With HSE, we obtain for silver substituting for tin (AgSn) in rutile tin dioxide (P42/mnm, No. 136) (charge -1, spin 1, about D2h symmetry, nucleus: Ag with 6 O at 2.12 to 2.14 Å, part of the defect and with the most spin) an atomic spin population (Voronoi partitioning) of 0.888 electrons, a l = 0 projected spin population in the atom's PAW sphere of -0.008 electrons, a p-projected spin magnetization within the atom's PAW sphere of -0.010 electrons, an atomic d spin population ρd (PAW sphere) of 0.928 electrons and a f-electron spin density integrated over the atomic PAW sphere of -0.001 electrons.

Calculations on manganese in an interstitial position (Mn_i) in germanium-I (at the measured lattice, charge +1, spin 2, about C3v symmetry, nucleus: Ge with 4 Ge at 2.43 to 2.53 Å and 1 Mn at 2.88 Å, 2.88 Å from the atom with the most spin, mean of 3 alike) with PBEsol on HSE06 geometries yield an atomic spin population (Voronoi partitioning) of -0.002 electrons.

With PBEsol on HSE06 geometries, we obtain for La on Hf's site next to a vacancy of O in HfSiO4 (I41/amd) (charge -2, spin 1/2, about Cs symmetry, nucleus: Si with 3 O at 1.70 to 1.72 Å, 2.99 Å from the atom with the most spin) an atomic spin population (Voronoi partitioning) of 0.136 electrons.

With DD-PBE0 on HSE06 geometries, we obtain for the yttrium-hydrogen pair (Y_Hf–H_i) in monoclinic hafnium oxide (charge +1, spin 1/2, about C1 symmetry, nucleus: Hf with 7 O at 2.04 to 2.23 Å, 2.14 Å from the atom with the most spin) an atomic spin population (Voronoi partitioning) of -0.014 electrons.

Calculations on the selenium-zinc pair (SeSi–ZnSi) in silicon-I (charge +1, spin 1/2, about Cs symmetry, nucleus: Se with 3 Si at 2.44 to 2.45 Å and 1 Zn at 2.62 Å, part of the defect, 3.99 Å from the atom with the most spin) with HSE (remark: probably depends on the cell's size) yield an atomic spin population (Voronoi partitioning) of 0.005 electrons, a p-projected spin magnetization within the atom's PAW sphere of 0.002 electrons and an atomic d spin population ρd (PAW sphere) of 0.001 electrons.

With r²SCAN on HSE06 geometries, we obtain for the nitrogen-tantalum pair (NO–TaHf) in HZO (Pc, No. 7) (polar orthorhombic phase, Hf and Zr in alternate (001) planes, charge -1, spin 1/2, on the O site with 2 Hf and 2 Zr at a mean 2.19 Å, about C1 symmetry, nucleus: Zr with 7 O at 2.04 to 2.25 Å, 3.46 Å from the atom with the most spin) an atomic spin population (Voronoi partitioning) of 0.018 electrons.

Calculations on beryllium substituting for carbon (BeC) in 4H-silicon carbide (P63mc, No. 186) (4H polytype, charge -1, spin 1/2, on the quasi-cubic site of C, about Cs symmetry, nucleus: Si with 4 C at 1.88 to 1.90 Å, 4.76 Å from the atom with the most spin, mean of 2 alike) with PBEsol on HSE06 geometries yield an atomic spin population (Voronoi partitioning) of 0.015 electrons.

With r²SCAN on HSE06 geometries, we obtain for the zinc-vacancy pair (ZnGa–VAs) in zinc-blende gallium arsenide (charge -1, spin 1/2, about Cs symmetry, nucleus: Ga with 4 As at 2.45 to 2.46 Å, 4.14 Å from the atom with the most spin, mean of 2 alike) (remark: this charge is never the stable one) an atomic spin population (Voronoi partitioning) of 0.027 electrons.

Calculations on Ca on Ga's site in wurtzite GaN (P63mc) (charge 0, spin 1/2, about Cs symmetry, nucleus: Ga with 4 N at 1.94 to 1.96 Å, 3.4 Å from the atom with the most spin, mean of 2 alike) with r²SCAN on HSE06 geometries yield an atomic spin population (Voronoi partitioning) of -0.002 electrons.

With DD-PBE0 on HSE06 geometries, we obtain for scandium substituting for lanthanum (ScLa) in hexagonal lanthanum oxide (P-3m1, No. 164) (charge +1, spin 1/2, about Cs symmetry, nucleus: La with 7 O at 2.33 to 2.71 Å, 5.25 Å from the atom with the most spin, mean of 2 alike) an atomic spin population (Voronoi partitioning) of 0.000 electrons.

With PBEsol on HSE06 geometries, we obtain for the scandium-tantalum pair (ScZr–TaZr) in monoclinic zirconia (charge +1, spin 1/2, about C1 symmetry, nucleus: Sc with 7 O at 2.06 to 2.27 Å, part of the defect, 2.14 Å from the atom with the most spin) an atomic spin population (Voronoi partitioning) of -0.011 electrons.

Calculations on antimony substituting for gallium (SbGa) in cubic gallium phosphide (charge -1, spin 1/2, about C3v symmetry, nucleus: Ga with 4 P at 2.35 to 2.37 Å, 3.29 Å from the atom with the most spin, mean of 3 alike) with PBEsol on HSE06 geometries yield an atomic spin population (Voronoi partitioning) of 0.018 electrons.

Calculations on the tin-vacancy pair (SnGe–VSi) in zinc-blende SiGe (an ordered alloy, charge +1, spin 1/2, about Cs symmetry, nucleus: Ge with 3 Si at 2.40 to 2.43 Å, with the most spin) with DD-PBE0 on HSE06 geometries (remark: sensitive to the k-mesh) yield an atomic spin population (Voronoi partitioning) of 0.243 electrons.

Calculations on the nitrogen-oxygen pair (NO–ON) in sinoite (disilicon dinitride oxide) (charge -1, spin 1/2, about C1 symmetry, nucleus: Si with 1 O at 1.61 Å and 2 N at 1.75 Å, with the most spin) with HSE (remark: this charge is never the stable one) yield an atomic spin population (Voronoi partitioning) of 0.623 electrons, a l = 0 projected spin population in the atom's PAW sphere of 0.103 electrons, a p-projected spin magnetization within the atom's PAW sphere of 0.168 electrons and an atomic d spin population ρd (PAW sphere) of 0.019 electrons.

Calculations on Si on Ga's site next to Ti on Ga's site in beta-Ga2O3 (C2/m) (charge +1, spin 1/2, on the Ga site with 4 O at a mean 1.84 Å and the Ga site with 6 O at a mean 2.00 Å, about Cs symmetry, nucleus: Ti with 6 O at 1.96 to 2.14 Å, part of the defect and with the most spin) with PBEsol on HSE06 geometries yield an atomic spin population (Voronoi partitioning) of 0.653 electrons.

Calculations on the germanium-zirconium pair (GeY–ZrY) in cubic yttrium oxide (charge +1, spin 1/2, on the Y site with 6 O at a mean 2.28 Å and the Y site with 6 O at a mean 2.28 Å, about C1 symmetry, nucleus: Y with 6 O at 2.22 to 2.37 Å, 3.81 Å from the atom with the most spin) with HSE (remark: this charge is never the stable one) yield an atomic spin population (Voronoi partitioning) of 0.008 electrons, a l = 0 projected spin population in the atom's PAW sphere of 0.001 electrons, a p-projected spin magnetization within the atom's PAW sphere of 0.004 electrons, an atomic d spin population ρd (PAW sphere) of 0.008 electrons and a f-electron spin density integrated over the atomic PAW sphere of 0.001 electrons.